DFT results

Ta₂W₃Ru₄ in P3̄m1, no. 164 by LAK (remark: doubtful) → density of states N(E) averaged over approximately EF ± 0.2 eV 0.957 states/eV per atom
HgMg3Te4 in P-43m by r2SCAN → mean atomic volume 34.2 Å³/atom